Simulation summary

## Zr9Ta4Pt (P63/mmc)
r²SCAN results
real part of the dielectric function at 633 nm: -5.2
ε2 at 633 nm: 21

## La₂Cu₃Ga₂ (C2/m)
r²SCAN results
real part of the dielectric function at 633 nm: -6.4
ε2 at 633 nm: 14

## ThCuSi (P-6m2)
r²SCAN results
real part of the dielectric function at 633 nm: 5.0
ε2 at 633 nm: 19

## MnN (manganese mononitride) (F4̄3m)
r²SCAN results
real part of the dielectric function at 633 nm: 1.0
ε2 at 633 nm: 14

## Sr2In7Ga (P-4m2)
r²SCAN results
real part of the dielectric function at 633 nm: -0.12
ε2 at 633 nm: 26

## Ca3Ni4As4 (Immm)
r²SCAN results
real part of the dielectric function at 633 nm: -2.3
ε2 at 633 nm: 13

## V₃Fe₅ (Im3̄m)
r²SCAN results
real part of the dielectric function at 633 nm: 2.1
ε2 at 633 nm: 20

## Ca₂Ni₃AlAs₄ (P4̄m2)
r²SCAN results
real part of the dielectric function at 633 nm: 5.9
ε2 at 633 nm: 10

## Mg₈IrGa₂ (C2/m)
r²SCAN results
real part of the dielectric function at 633 nm: -9.8
ε2 at 633 nm: 29

## RhZn₂ (Pnma)
r²SCAN results
real part of the dielectric function at 633 nm: -3.8
ε2 at 633 nm: 22

## Pt₅Cu₂Au (Pbam)
r²SCAN results
real part of the dielectric function at 633 nm: -16
ε2 at 633 nm: 21

## Sr2NiAgSn4 (Amm2)
r²SCAN results
real part of the dielectric function at 633 nm: 3.3
ε2 at 633 nm: 13

## CuAgSn4 (C2/c)
r²SCAN results
real part of the dielectric function at 633 nm: -26
ε2 at 633 nm: 28

## Ba₂Pt₃CuGa₄ (P4̄m2)
r²SCAN results
real part of the dielectric function at 633 nm: -7.5
ε2 at 633 nm: 16

## ZrCuGeAs (P4/nmm)
r²SCAN results
real part of the dielectric function at 633 nm: -0.78
ε2 at 633 nm: 27

## Zr₂CoAu (P4/mmm)
r²SCAN results
real part of the dielectric function at 633 nm: -0.94
ε2 at 633 nm: 14

## Zn₅Ga₈Al (I4̄)
r²SCAN results
real part of the dielectric function at 633 nm: -40
ε2 at 633 nm: 43

## RhIr₃ (Cmmm)
r²SCAN results
real part of the dielectric function at 633 nm: -25
ε2 at 633 nm: 38

## LaIrAsO (P4/nmm)
r²SCAN results
real part of the dielectric function at 633 nm: 9.3
ε2 at 633 nm: 4.8

## Zr₅CP₃ (P6₃/mcm)
r²SCAN results
real part of the dielectric function at 633 nm: -0.25
ε2 at 633 nm: 22

## Zr₂Ti₅Ni₂Zn (P4/mbm)
r²SCAN results
real part of the dielectric function at 633 nm: -1.3
ε2 at 633 nm: 24

## BaRuZnP (P4/nmm)
r²SCAN results
real part of the dielectric function at 633 nm: -2.5
ε2 at 633 nm: 14

## Pd₆InGa (P4/mmm)
r²SCAN results
real part of the dielectric function at 633 nm: -9.0
ε2 at 633 nm: 35

## Ca₂IrBiN (P4/mmm)
r²SCAN results
real part of the dielectric function at 633 nm: -4.0
ε2 at 633 nm: 6.5

## Sr2Pt2Ag (C2/c)
r²SCAN results
real part of the dielectric function at 633 nm: 2.3
ε2 at 633 nm: 12

## VW₅Al₂ (P4̄m2)
r²SCAN results
real part of the dielectric function at 633 nm: 7.1
ε2 at 633 nm: 29

## Rh2TiIn (P4/mmm)
r²SCAN results
real part of the dielectric function at 633 nm: 14
ε2 at 633 nm: 19

## LaAu₄Sn₁₂ (Im3̄)
r²SCAN results
real part of the dielectric function at 633 nm: -11
ε2 at 633 nm: 39

## Mo2C (P-3m1)
r²SCAN results
real part of the dielectric function at 633 nm: -2.4
ε2 at 633 nm: 28

## Cu9Au2Zn (P4/mmm)
r²SCAN results
real part of the dielectric function at 633 nm: -11
ε2 at 633 nm: 6.3

## Hf3Zr3AlSb2 (P-62m)
r²SCAN results
real part of the dielectric function at 633 nm: -3.4
ε2 at 633 nm: 23

## PdAsS (Pca2₁)
r²SCAN results
real part of the dielectric function at 633 nm: 3.4
ε2 at 633 nm: 19